First-principles data

Compound; Symmetry; Case; Theory; Remark; Electron band mass [mₑ]; expt.
InGa7Se5S3; P3m1; at 1.5 GPa; r2SCAN+D3(BJ); -; 0.53; -
WS2; P-6m2; +0.75% biaxial strain in the (0001) plane; GFN1-xTB (tight binding); doubtful: it relaxed to a cell whose proportions differ from the given one's by over 8%; 0.57; -
cassiterite (SnO2); -; -3% biaxial strain in the (100) plane; WC; -; 0.21; unstrained SnO2 (P42/mnm): electron mass = 0.3 m_e (density-of-states)
double perovskite LiLa2NbO6; -; -; r2SCAN+D3(BJ); -; 2.06; -